Calculated properties

the product complex of the gas-phase protolysis Rh(C2H4)2(acac) + HCl → Rh(C2H4)2Cl + Hacac, singlet; Hacac: acetylacetone (enol), acac: acetylacetonate by ωB97X-D3(BJ) → S − S(separated reactants) at 298 K and 1 bar -126.5 J/(mol K), net Hirshfeld charge on the first reactant moiety 0.23 e
reactant complex of the gas-phase abstraction WH2Cp2 + OH → WHCp2 + H2O, doublet by ωB97X-D3(BJ) → S − S(separated reactants) at 298 K and 1 bar -120.3 J/(mol K), r_W–O (extra reactant–reactant bond) 1.95 Å, W-O MBO (additional reactant–reactant bond) 1.11, net Hirshfeld charge on the first reactant moiety 0.23 e, net spin population on the first reactant fragment 0.91
intermediate in the gas-phase ligand metathesis ScBr₃ + BH₃ → ScHBr₂ + BH₂Br, singlet, with both the old and the new bonds by ωB97X-D3(BJ) → S − S(separated reactants) at 298 K and 1 bar -143.3 J/(mol K), r_Sc–B (extra reactant–reactant bond) 2.36 Å, Sc-B MBO (additional reactant–reactant bond) 0.35, r_Sc–H (extra reactant–reactant bond) 2.14 Å, Sc-H MBO (additional reactant–reactant bond) 0.20, net Hirshfeld charge on the first reactant moiety 0.13 e
reactant complex of the gas-phase ligand exchange MoO2(acac)2 + AlH3 → MoH(O)2(acac) + AlH2(acac), singlet; acac: acetylacetonate by ωB97X-D3(BJ) (ωB97X-V for some structures) → S − S(separated reactants) at 298 K and 1 bar -152.8 J/(mol K)
product complex of the gas-phase reaction SiCl3(CH2CH2CH3) + Si(NH2)4 → Si(NH2)3(NHSiCl2(CH2CH2CH3)) + HCl, singlet; second reactant: a molecular model of an amino group; surface modeled: silicon nitride by ωB97X-D3(BJ) → S − S(separated reactants) at 298 K and 1 bar -160.2 J/(mol K), net Hirshfeld charge on the first reactant moiety -0.15 e
product adduct in the gas-phase ligand-exchange reaction of InF₃ with Si₂H₆ to give InHF₂ and SiH₃SiH₂F, singlet by ωB97X-D3(BJ) → S − S(separated reactants) at 298 K and 1 bar -141.8 J/(mol K), net Hirshfeld charge on the first reactant moiety -0.14 e
the reactant complex of the gas-phase oxidative addition RhH(CO)3 + NH3 → RhH2(NH2)(CO)3, singlet by ωB97X-D3(BJ) → S − S(separated reactants) at 298 K and 1 bar -144.6 J/(mol K), net Hirshfeld charge on the first reactant moiety -0.21 e
the reactant complex of the gas-phase abstraction RuCl2(CO)3 + H → RuCl(CO)3 + HCl, doublet by ωB97X-D3(BJ) → S − S(separated reactants) at 298 K and 1 bar -94.9 J/(mol K), r_Ru–H (extra reactant–reactant bond) 1.59 Å, Ru-H MBO (additional reactant–reactant bond) 0.88, net Hirshfeld charge on the first reactant moiety 0.06 e, net spin population on the first reactant fragment 1.00
the reactant complex of the gas-phase protolysis Al(CH3)2Cl + H2O2 → Al(CH3)2(OOH) + HCl, singlet by ωB97X-D3(BJ) → S − S(separated reactants) at 298 K and 1 bar -164.7 J/(mol K), net Hirshfeld charge on the first reactant moiety -0.20 e
product adduct in the gas-phase ligand-exchange reaction of RuCl₄ with AlH₃ to give RuHCl₃ and AlH₂Cl, singlet by ωB97X-D3(BJ) (remark: a ground state's spin is unsure) → S − S(separated reactants) at 298 K and 1 bar -129.8 J/(mol K)
product complex of the gas-phase reaction HfCp2Cl2 + Si(OH)2(OSiH3)2 → Hf(OSi(OH)(OSiH3)2)CpCl2 + CpH, singlet; second reactant: a molecular model of a geminal silanol; surface modeled: silica by ωB97X-D3(BJ) → S − S(separated reactants) at 298 K and 1 bar -183.8 J/(mol K), net Hirshfeld charge on the first reactant moiety 0.26 e
the reactant complex of the gas-phase ligand exchange SiH(CH3)3 + Al(CH3)3 → Si(CH3)4 + AlH(CH3)2, singlet by ωB97X-D3(BJ) → S − S(separated reactants) at 298 K and 1 bar -149.7 J/(mol K), net Hirshfeld charge on the first reactant moiety 0.18 e
prereaction complex for gas-phase formation of AlH(HCOO)(CH₃) and CH₄ from AlH(CH₃)₂ and HCOOH by protonolysis, singlet by ωB97X-D3(BJ) → S − S(separated reactants) at 298 K and 1 bar -171.1 J/(mol K), net Hirshfeld charge on the first reactant moiety -0.22 e
the reactant complex of the gas-phase oxidative addition RhCl(PF3) + H2O → RhH(OH)Cl(PF3), triplet by ωB97X-D3(BJ) → S − S(separated reactants) at 298 K and 1 bar -119.7 J/(mol K), net Hirshfeld charge on the first reactant moiety -0.09 e, net spin population on the first reactant fragment 1.93
reactant complex of the gas-phase ligand exchange Nb(N(CH3)2)5 + AlH3 → NbH(N(CH3)2)4 + AlH2(N(CH3)2), singlet by ωB97X-D3(BJ) → S − S(separated reactants) at 298 K and 1 bar -162.3 J/(mol K), net Hirshfeld charge on the first reactant moiety 0.38 e
the reactant complex of the gas-phase protolysis Ir(C2H4)2Cp + HI → Ir(C2H4)2I + CpH, singlet by ωB97X-D3(BJ) → S − S(separated reactants) at 298 K and 1 bar -137.6 J/(mol K), net Hirshfeld charge on the first reactant moiety 0.07 e
product complex of the gas-phase reaction Hf(CH3O)3Cp + SiH3OH → Hf(OSiH3)(CH3O)2Cp + CH3OH, singlet; second reactant: a molecular model of a lone silanol, in its smallest model; surface modeled: silica by ωB97X-D3(BJ) → S − S(separated reactants) at 298 K and 1 bar -190.4 J/(mol K), net Hirshfeld charge on the first reactant moiety 0.18 e
reactant complex of the gas-phase oxidative addition Ru(chd)(CO)2 + SiH2Cl2 → RuH(SiHCl2)(chd)(CO)2, singlet; chd: 1,3-cyclohexadiene by ωB97X-D3(BJ) → S − S(separated reactants) at 298 K and 1 bar -173.9 J/(mol K), r_Ru–Cl (extra reactant–reactant bond) 2.56 Å, Ru-Cl MBO (additional reactant–reactant bond) 0.34, net Hirshfeld charge on the first reactant moiety -0.07 e
intermediate of the gas-phase ligand exchange Ni(CH2CHCH2)Cp + AlH3 → NiH(CH2CHCH2) + AlH2Cp, singlet, with both the old and the new bonds by ωB97X-D3(BJ) → S − S(separated reactants) at 298 K and 1 bar -150.9 J/(mol K), r_Ni–Al (extra reactant–reactant bond) 2.53 Å, Ni-Al MBO (additional reactant–reactant bond) 0.28, net Hirshfeld charge on the first reactant moiety 0.13 e
entrance-channel complex of the gas-phase PtCl₂(CO) + Si₂H₆ → Pt(SiH₃)₂Cl₂(CO) oxidative addition, singlet by ωB97X-D3(BJ) → S − S(separated reactants) at 298 K and 1 bar -158.4 J/(mol K), r_Pt–H (extra reactant–reactant bond) 1.60 Å, Pt-H MBO (additional reactant–reactant bond) 0.57, net Hirshfeld charge on the first reactant moiety -0.06 e
product adduct in the gas-phase ligand-exchange reaction of In(CH₃)₃ with Zn(C₂H₅)₂ to give In(C₂H₅)(CH₃)₂ and Zn(C₂H₅)(CH₃), singlet by ωB97X-D3(BJ) → S − S(separated reactants) at 298 K and 1 bar -184.1 J/(mol K), net Hirshfeld charge on the first reactant moiety -0.07 e
product adduct in the gas-phase ligand-exchange reaction of Al(CH₃)₂Cl with Si₂H₆ to give AlH(CH₃)Cl and CH₃SiH₂SiH₃, singlet by ωB97X-D3(BJ) → S − S(separated reactants) at 298 K and 1 bar -154.5 J/(mol K), r_Al–Si (extra reactant–reactant bond) 3.11 Å, Al-Si MBO (additional reactant–reactant bond) 0.13, r_Al–H (extra reactant–reactant bond) 1.90 Å, Al-H MBO (additional reactant–reactant bond) 0.23, net Hirshfeld charge on the first reactant moiety 0.01 e
exit-channel complex of the gas-phase Rh(CH₂CHCH₂)₃ + SiH₄ → Rh(CH₂CHCH₂)₂(SiH₃) + CH₃CHCH₂ silylation, singlet by ωB97X-D3(BJ) → S − S(separated reactants) at 298 K and 1 bar -148.9 J/(mol K), r_C–Si (extra reactant–reactant bond) 2.77 Å, C-Si MBO (additional reactant–reactant bond) 0.15, net Hirshfeld charge on the first reactant moiety 0.14 e
reactant complex of the gas-phase protolysis Ru(EtCp)(dmpd) + HCl → Ru(EtCp)Cl + Hdmpd, singlet; Hdmpd: 2,4-dimethyl-1,3-pentadiene, dmpd: 2,4-dimethylpentadienyl by ωB97X-D3(BJ) → S − S(separated reactants) at 298 K and 1 bar -134.6 J/(mol K), net Hirshfeld charge on the first reactant moiety 0.08 e